First-principles data

α-cristobalite-type SiO2(101) with a surface chlorine concentration of 4.9 × 10¹⁸ atoms m⁻², surface Cl atom (bonded to O of the adsorbate; 0.6 Å above the adsorbate-free surface's top heavy atom) beside reacted O3 (turned into ClO3 (with Cl from the slab, on Si)), adsorbed at a surface density of 0.61 × 10¹⁴ per cm²
functional: r2SCAN+rVV10
remark: other products may be lower
bond length Cl-O (to the adsorbate): 1.82 Å